Relaxed structures from a DFT study of one Nb atom on free-standing monolayer 1H-MoTe2 with two Te vacancies, one in each face and as close as they can be

They can include metastable forms and reference structures, such as a clean host or a free molecule. Learned potentials proposed many of the starting structures, and made any amorphous part.

A slab (Mo21NbTe40, net moment 3 μB), relaxed in r2SCAN+rVV10:
62
Lattice="15.928 3.0653 0 -10.6187 12.2614 0 0 0 18" pbc="T T F"
Te 1.651 2.98 7.23
Te -1.74 3.087 7.154
Te 5.248 3.061 7.248
Te 8.855 3.097 7.244
Te 12.493 3.114 7.239
Te -3.551 6.147 7.226
Te 3.49 6.111 7.239
Te 7.046 6.136 7.225
Te 10.613 6.146 7.23
Te -0.015 6.16 7.239
Te -5.334 9.227 7.235
Te -1.784 9.239 7.232
Te 5.278 9.22 7.232
Te 8.817 9.222 7.222
Te 1.771 9.252 7.24
Te -7.252 12.261 7.233
Te -3.602 12.299 7.246
Te 7.066 12.323 7.159
Te 3.584 12.377 7.227
Te -0.009 12.312 7.251
Mo 5.202 1.022 9.032
Mo -3.532 4.089 9.011
Mo -0.054 4.093 9.022
Mo 3.455 4.051 9.029
Mo 7.051 4.098 9.029
Mo 10.658 4.115 9.028
Mo 14.326 4.15 9.034
Mo -5.331 7.167 9.015
Mo -1.791 7.187 9.023
Mo 1.754 7.193 9.028
Mo 5.274 7.154 9.021
Mo 8.82 7.171 9.017
Mo -7.143 10.223 9.018
Mo -3.564 10.25 9.028
Mo -0.008 10.259 9.033
Mo 3.549 10.294 9.025
Mo 7.045 10.267 9.007
Mo -1.802 13.318 9.034
Mo 1.798 13.338 9.025
Mo 5.387 13.437 9.029
Mo 1.48 0.905 9.062
Nb 5.161 15.272 10.724
Te 1.651 2.975 10.828
Te -1.766 3.062 10.846
Te 5.253 3.068 10.812
Te 8.854 3.103 10.817
Te 12.508 3.115 10.828
Te -3.556 6.143 10.809
Te 3.497 6.116 10.815
Te 7.05 6.145 10.816
Te -0.02 6.16 10.809
Te 10.609 6.162 10.806
Te -5.34 9.216 10.806
Te -1.787 9.233 10.823
Te 5.29 9.215 10.803
Te 8.814 9.224 10.804
Te 1.776 9.252 10.821
Te -7.261 12.258 10.828
Te -3.603 12.295 10.819
Te -0.004 12.314 10.815
Te 7.036 12.315 10.836
Te 3.598 12.387 10.831

A slab (Mo21NbTe40, net moment 3 μB), relaxed in r2SCAN+rVV10:
62
Lattice="15.928 3.0653 0 -10.6187 12.2614 0 0 0 18" pbc="T T F"
Te -1.648 2.942 7.228
Te 1.754 3.043 7.158
Te 5.336 3.043 7.232
Te 12.563 3.028 7.232
Te 8.926 3.051 7.239
Te -3.506 6.078 7.244
Te 0.021 6.114 7.233
Te 3.566 6.107 7.221
Te 7.125 6.115 7.224
Te 10.688 6.097 7.246
Te -5.314 9.182 7.249
Te -1.765 9.182 7.231
Te 1.796 9.196 7.225
Te 5.333 9.198 7.228
Te 8.855 9.201 7.241
Te -7.175 12.26 7.232
Te -3.556 12.254 7.24
Te 0.018 12.253 7.238
Te 3.544 12.294 7.155
Te 7.022 12.34 7.235
Mo 1.619 1.035 9.031
Mo -3.452 4.015 9.029
Mo 10.729 4.05 9.027
Mo 0.06 4.051 9.018
Mo 3.547 4.05 9.007
Mo 7.13 4.073 9.021
Mo -5.288 7.125 9.032
Mo -1.751 7.135 9.027
Mo 1.803 7.146 9.015
Mo 5.342 7.134 9.015
Mo 8.888 7.139 9.027
Mo -7.108 10.226 9.024
Mo -3.537 10.209 9.032
Mo 0.016 10.2 9.022
Mo 3.569 10.24 9.009
Mo 7.07 10.252 9.025
Mo -5.348 13.27 9.026
Mo -1.762 13.268 9.027
Mo 1.829 13.253 9.021
Mo 5.214 13.407 9.034
Mo 14.445 3.927 9.061
Nb -10.471 12.177 10.724
Te -1.645 2.936 10.828
Te 1.776 3.021 10.838
Te 12.567 3.028 10.826
Te 5.336 3.056 10.803
Te 8.918 3.054 10.813
Te -3.502 6.079 10.817
Te 0.033 6.115 10.806
Te 3.567 6.104 10.803
Te 7.116 6.116 10.815
Te 10.681 6.099 10.809
Te -5.317 9.184 10.814
Te -1.758 9.182 10.822
Te 1.803 9.194 10.808
Te 5.323 9.187 10.805
Te 8.85 9.198 10.815
Te 0.02 12.248 10.808
Te -7.19 12.265 10.829
Te -3.558 12.257 10.82
Te 3.577 12.282 10.845
Te 7.015 12.349 10.827

A slab (Mo21NbTe40, net moment 3 μB), relaxed in r2SCAN+rVV10:
62
Lattice="15.928 3.0653 0 -10.6187 12.2614 0 0 0 18" pbc="T T F"
Te 1.729 2.946 7.233
Te -1.723 2.95 7.232
Te 12.412 3.032 7.157
Te 5.293 3.054 7.23
Te 8.854 3.069 7.222
Te -3.527 6.088 7.24
Te 0.013 6.103 7.249
Te 3.531 6.103 7.242
Te 7.067 6.147 7.224
Te 10.623 6.134 7.233
Te -5.313 9.185 7.239
Te -1.762 9.176 7.231
Te 1.797 9.221 7.243
Te 5.302 9.241 7.246
Te 8.82 9.239 7.238
Te -7.111 12.219 7.155
Te -3.555 12.253 7.224
Te 0.001 12.257 7.234
Te 3.584 12.397 7.227
Te 7.023 12.399 7.23
Mo 1.707 0.847 9.033
Mo 14.221 3.916 9.03
Mo 0.005 4.026 9.024
Mo 3.511 4.032 9.026
Mo 7.077 4.095 9.016
Mo 10.645 4.08 9.008
Mo -5.302 7.134 9.027
Mo -1.766 7.128 9.031
Mo 12.417 7.094 9.026
Mo 1.781 7.155 9.032
Mo 5.3 7.161 9.027
Mo 8.833 7.172 9.021
Mo -3.534 10.21 9.022
Mo 0.004 10.211 9.026
Mo -7.086 10.254 9.02
Mo 3.556 10.298 9.029
Mo 7.054 10.301 9.027
Mo -5.345 13.266 9.01
Mo -1.784 13.284 9.015
Mo 1.769 13.324 9.017
Mo 5.303 13.582 9.058
Nb -0.003 0.137 10.724
Te -1.719 2.934 10.828
Te 1.724 2.935 10.827
Te 5.308 3.05 10.805
Te 8.856 3.071 10.803
Te 12.422 3.062 10.838
Te -3.529 6.085 10.82
Te 0.012 6.098 10.812
Te 3.535 6.1 10.815
Te 7.072 6.139 10.817
Te 10.611 6.127 10.803
Te -5.311 9.189 10.807
Te -1.765 9.181 10.822
Te 1.794 9.223 10.818
Te 5.304 9.235 10.809
Te 8.822 9.231 10.813
Te -7.119 12.252 10.845
Te -3.556 12.259 10.809
Te -0.005 12.266 10.804
Te 3.588 12.404 10.825
Te 7.02 12.404 10.826

A slab (Mo21NbTe40, net moment 3 μB), relaxed in r2SCAN+rVV10:
62
Lattice="15.928 3.0653 0 -10.6187 12.2614 0 0 0 18" pbc="T T F"
Te 12.046 2.997 6.828
Te -0.092 12.205 7.014
Te 8.707 3.097 7.101
Te -5.269 9.182 7.141
Te 5.319 9.239 7.148
Te -7.102 12.21 7.092
Te 7.126 12.335 7.116
Te 3.712 12.521 7.092
Te 5.207 3.064 7.199
Te -3.493 6.093 7.209
Te -0.003 6.061 7.239
Te 3.48 6.071 7.235
Te 7.023 6.152 7.182
Te 10.615 6.219 7.153
Te -1.749 9.15 7.177
Te 1.808 9.236 7.164
Te 8.834 9.229 7.172
Te -3.574 12.267 7.151
Te 1.623 2.869 7.391
Te -1.71 2.686 7.729
Mo 14.506 2.965 8.049
Mo 1.668 13.271 8.739
Mo 10.498 4.155 8.849
Mo -7.027 10.209 8.95
Mo -3.52 10.218 8.941
Mo 0.011 10.274 8.923
Mo 3.602 10.352 8.899
Mo -1.753 13.312 8.895
Mo 5.627 13.588 8.947
Mo 1.729 0.601 8.996
Mo 3.479 4.008 9.04
Mo 7.02 4.094 8.973
Mo -1.751 7.138 9.023
Mo -5.295 7.167 8.96
Mo 1.745 7.193 8.993
Mo 5.269 7.193 8.97
Mo 8.82 7.17 8.963
Mo 7.072 10.29 8.952
Mo -5.349 13.271 8.962
Mo 12.31 7.202 9.089
Mo -0.037 4.195 9.197
Nb -0.598 1.259 9.969
Te 12.695 3.206 10.207
Te 3.647 12.517 10.571
Te 8.858 3.072 10.721
Te 8.824 9.235 10.743
Te -1.733 9.252 10.749
Te 1.835 9.328 10.707
Te 5.284 9.288 10.729
Te -3.512 12.283 10.714
Te 0.052 12.342 10.692
Te 1.679 2.811 10.846
Te 5.286 3.032 10.79
Te 3.507 6.13 10.774
Te 10.545 6.114 10.784
Te -3.586 6.227 10.826
Te 7.027 6.159 10.758
Te -5.268 9.207 10.752
Te -7.063 12.191 10.814
Te 7.127 12.347 10.816
Te 0.04 6.271 10.899
Te -1.873 3.429 11.172

A slab (Mo21NbTe40, net moment 3 μB), relaxed in r2SCAN+rVV10:
62
Lattice="15.928 3.0653 0 -10.6187 12.2614 0 0 0 18" pbc="T T F"
Te 12.167 3.04 7.03
Te 0.054 6.22 7.13
Te -6.954 12.165 7.075
Te -0.111 12.195 7.115
Te 7.136 12.414 7.143
Te -1.731 3.082 7.174
Te 5.241 3.054 7.192
Te -3.494 6.111 7.202
Te 3.519 6.119 7.24
Te 10.616 6.14 7.193
Te 7.033 6.174 7.203
Te -5.24 9.15 7.176
Te -1.756 9.182 7.216
Te 8.834 9.235 7.247
Te 1.835 9.309 7.227
Te 5.297 9.327 7.209
Te -3.552 12.244 7.184
Te 1.641 2.801 7.309
Te 8.772 3.062 7.258
Te 3.665 12.66 7.334
Mo 2.003 0.519 8.999
Nb -0.498 1.357 8.992
Mo 13.908 2.765 9.001
Mo 3.487 4.009 8.998
Mo 6.97 4.12 8.998
Mo 10.622 4.092 8.999
Mo -0.022 4.306 8.999
Mo -1.707 7.133 8.999
Mo 8.836 7.134 8.999
Mo 12.353 7.141 8.997
Mo -5.244 7.155 8.999
Mo 1.764 7.217 8.999
Mo 5.294 7.246 8.998
Mo -6.959 10.196 8.999
Mo -3.541 10.214 8.999
Mo -0.002 10.255 8.999
Mo 3.591 10.419 8.999
Mo 7.048 10.354 8.998
Mo -1.798 13.205 8.999
Mo -5.288 13.278 8.999
Mo 1.441 13.259 8.999
Mo 5.837 13.814 8.999
Te 1.643 2.802 10.689
Te 8.771 3.062 10.739
Te 3.665 12.659 10.664
Te -1.73 3.076 10.817
Te 5.24 3.055 10.805
Te -3.493 6.11 10.795
Te 3.519 6.118 10.757
Te 10.617 6.141 10.803
Te 7.033 6.174 10.794
Te -5.241 9.15 10.823
Te -1.755 9.182 10.782
Te 8.834 9.235 10.751
Te 1.835 9.309 10.771
Te 5.297 9.327 10.789
Te -3.552 12.244 10.814
Te 0.055 6.22 10.867
Te -6.954 12.165 10.923
Te -0.111 12.195 10.883
Te 7.136 12.413 10.855
Te 12.165 3.04 10.97

A slab (Mo21NbTe40, net moment 3 μB), relaxed in r2SCAN+rVV10:
62
Lattice="15.928 3.0653 0 -10.6187 12.2614 0 0 0 18" pbc="T T F"
Te 12.152 2.981 7.031
Te -6.915 12.138 7.039
Te -1.796 3.006 7.18
Te 5.271 3.015 7.208
Te 8.748 3.051 7.187
Te -3.523 6.091 7.198
Te 0.035 6.133 7.168
Te 3.525 6.098 7.221
Te 10.565 6.121 7.217
Te 7.024 6.154 7.214
Te -5.242 9.147 7.203
Te -1.725 9.149 7.207
Te 8.824 9.234 7.216
Te 1.846 9.253 7.224
Te 5.305 9.293 7.212
Te -3.487 12.223 7.199
Te -0.002 12.224 7.197
Te 7.112 12.414 7.177
Te 1.728 2.831 7.271
Te 3.703 12.594 7.323
Mo 2.149 0.642 9
Nb -0.202 1.173 9
Mo 3.521 4.018 9
Mo 10.495 4.047 9
Mo 7.011 4.082 9
Mo 13.495 4.1 9
Mo -0.018 4.156 9
Mo -5.277 7.123 9
Mo -1.739 7.093 9
Mo 12.369 7.127 9
Mo 1.774 7.156 9
Mo 5.274 7.21 9
Mo 8.808 7.172 9
Mo -6.993 10.23 9
Mo -3.488 10.185 9
Mo 0.026 10.2 9
Mo 7.073 10.326 9
Mo 3.598 10.375 9
Mo -5.272 13.209 9
Mo -1.761 13.273 9
Mo 1.667 13.373 9
Mo 5.685 13.723 9
Te 1.728 2.831 10.729
Te 3.703 12.594 10.677
Te -1.796 3.006 10.819
Te 5.271 3.015 10.793
Te 8.748 3.051 10.813
Te -3.523 6.09 10.802
Te 0.035 6.133 10.832
Te 3.525 6.098 10.78
Te 10.565 6.121 10.783
Te 7.024 6.154 10.786
Te -5.242 9.147 10.797
Te -1.725 9.149 10.793
Te 8.824 9.234 10.784
Te 1.846 9.253 10.776
Te 5.305 9.293 10.789
Te -3.487 12.223 10.802
Te -0.002 12.224 10.803
Te 7.112 12.413 10.824
Te 12.153 2.981 10.969
Te -6.915 12.138 10.962

A slab (Mo21NbTe40, net moment 3 μB), relaxed in r2SCAN+rVV10:
62
Lattice="15.928 3.0653 0 -10.6187 12.2614 0 0 0 18" pbc="T T F"
Te 3.248 11.969 6.937
Te -0.224 12.174 7.13
Te -1.609 3.036 7.199
Te 1.752 3.221 7.19
Te 10.702 6.043 7.246
Te -5.386 9.143 7.221
Te 5.316 9.189 7.246
Te 5.269 3.044 7.293
Te 8.904 3.031 7.273
Te 12.788 2.984 7.302
Te -3.566 6.047 7.294
Te 3.548 6.145 7.288
Te 7.104 6.097 7.291
Te -0.044 6.171 7.251
Te 1.663 9.122 7.254
Te -1.897 9.154 7.25
Te 8.803 9.188 7.327
Te -3.726 12.247 7.288
Te -7.451 12.283 7.471
Te 6.803 12.387 7.481
Nb 4.15 13.676 8.807
Mo -1.034 1.209 9.03
Mo 10.798 4.003 9.006
Mo 3.49 10.147 9.006
Mo -0.125 10.209 9.018
Mo 1.564 13.003 8.953
Mo -1.846 13.213 9.03
Mo 5.169 1.041 9.105
Mo 7.087 4.04 9.064
Mo 3.552 4.123 9.101
Mo 0.025 4.19 9.093
Mo 12.47 7.017 9.055
Mo -5.323 7.14 9.082
Mo -1.808 7.131 9.063
Mo 1.72 7.129 9.07
Mo 8.921 7.08 9.062
Mo 5.316 7.18 9.067
Mo -7.021 10.055 9.14
Mo -3.66 10.176 9.059
Mo 6.984 10.185 9.126
Mo 1.507 1.524 9.171
Mo -9.43 11.293 9.373
Te 12.827 2.932 10.597
Te 8.953 3.023 10.79
Te -3.548 6.027 10.838
Te 10.717 5.992 10.835
Te 7.11 6.099 10.837
Te -1.855 9.181 10.842
Te 1.684 9.196 10.807
Te -3.653 12.242 10.842
Te -1.63 2.988 10.915
Te 5.307 3.066 10.887
Te -0.049 6.202 10.903
Te 3.552 6.181 10.87
Te 8.839 9.138 10.856
Te 5.243 9.194 10.887
Te 3.42 12.122 10.867
Te -0.133 12.202 10.866
Te -7.335 12.293 10.897
Te -5.294 9.12 10.951
Te 7.073 12.256 11.021
Te 1.762 3.298 11.063
